gaseous AlCl3(AsH3), name: (arsine)trichloroaluminium; binary-encounter-Bethe (BEB) theory on G0W0 levels//ωB97X-D3(BJ) (remark: not checked against measurements); electron-impact ionization rate coefficient (Maxwellian electrons, kT = 2 eV) 3.5e-16 m³/s; electron-impact ionization rate coefficient (Maxwellian electrons, kT = 3 eV) 3.4e-15 m³/s; electron-impact ionization rate coefficient (Maxwellian electrons, kT = 5 eV) 2.5e-14 m³/s; electron-impact ionization rate coefficient (Maxwellian electrons, kT = 10 eV) 1.3e-13 m³/s
gaseous BaCl, name: barium monochloride; binary-encounter-Bethe (BEB) theory on G0W0 levels//ωB97X-D3(BJ) (remark: not checked against measurements; too low, as an outer core shell is left out); electron-impact ionization rate coefficient (Maxwellian electrons, kT = 2 eV) 5.6e-15 m³/s; electron-impact ionization rate coefficient (Maxwellian electrons, kT = 3 eV) 1.8e-14 m³/s; electron-impact ionization rate coefficient (Maxwellian electrons, kT = 5 eV) 5.2e-14 m³/s; electron-impact ionization rate coefficient (Maxwellian electrons, kT = 10 eV) 1.4e-13 m³/s
gaseous MoCp(CO), name: carbonyl(cyclopentadienyl)molybdenum; binary-encounter-Bethe (BEB) theory on G0W0 levels//ωB97X-D3(BJ) (remark: not checked against measurements; a ground state's spin is unsure); electron-impact ionization rate coefficient (Maxwellian electrons, kT = 2 eV) 2.4e-15 m³/s; electron-impact ionization rate coefficient (Maxwellian electrons, kT = 3 eV) 1.1e-14 m³/s; electron-impact ionization rate coefficient (Maxwellian electrons, kT = 5 eV) 4.9e-14 m³/s; electron-impact ionization rate coefficient (Maxwellian electrons, kT = 10 eV) 1.9e-13 m³/s
gaseous GeI4, name: germanium tetraiodide; binary-encounter-Bethe (BEB) theory on G0W0 levels//ωB97X-D3(BJ) (remark: not checked against measurements); electron-impact ionization rate coefficient (Maxwellian electrons, kT = 2 eV) 1.4e-15 m³/s; electron-impact ionization rate coefficient (Maxwellian electrons, kT = 3 eV) 9.9e-15 m³/s; electron-impact ionization rate coefficient (Maxwellian electrons, kT = 5 eV) 5.5e-14 m³/s; electron-impact ionization rate coefficient (Maxwellian electrons, kT = 10 eV) 2.3e-13 m³/s